Computed values

C11b FeAl2, (1 0 0)-oriented surface, 4.5 Å film
functional: PBEsol
remark: doubtful
surface energy γ: 2.8 J/m2

GaS in R-3m, sheet, 2 layers
functional: PBE+D3(BJ)
conduction band minimum below the vacuum level: 4.0 eV

t-HfO2, (1 0 0)-oriented surface, 7.2 Å film
functional: rVV10
IP: 6.0 eV

Ga2 In1 N3 in P3m1, No. 156, germanium substitutional on indium (site 2 of 2), 1 in 6
functional: PBEsol
substitutional energy: -0.6 eV

Al1 Ga1 P2 in P3m1, No. 156, neutral phosphorus vacancy (next to 3 Al and 1 Ga), 36-atom cell, from the pure elements
functional: PBE
remark: doubtful
formation energy E_f: 3.9 eV

Al4 C5 Zr2 in R-3m, No. 166, neutral carbon vacancy (next to 5 Al), 33-atom cell, from the pure elements
functional: PBEsol
formation energy E_f: 0.2 eV

Ge1 O6 S2 in P21/c, No. 14
functional: r2SCAN
a: 4.907 Å
length of lattice vector b: 6.642 Å
unit-cell edge length c: 8.663 Å
crystallographic density Dx: 3.298 g/cm³
mean nearest-neighbour (NN) spacing: 1.586 Å
β (conventional cell): 123.9 deg

Si, (1 1 1)-oriented surface, 12.5 Å film, hydrogen-capped
functional: PBEsol
conduction band minimum below the vacuum level: 3.9 eV

Si2 Ta1 Ti1 in Cmmm, No. 65, (0 1 0)-oriented surface, 11.4 Å film
functional: PBEsol
remark: doubtful: it includes the strain energy of another functional's geometry
surface energy γ: 1.5 J/m2

NiGe, (100) film, about 8 Å thick, with Si for the outermost Ge
functional: PBE+SOC
remark: doubtful
N(E) within ~0.2 eV of EF: 0.587 states/eV per atom

Hf3 O8 Zr1 in Amm2, No. 38, neutral oxygen vacancy (site 5 of 6), 24-atom cell, from the pure elements
functional: r2SCAN
remark: doubtful: it includes the strain energy of another functional's geometry
formation energy E_f: 6.5 eV

NiCoO2 in R-3m
functional: PBE
⟨vF⟩: 2.754 10⁵ m/s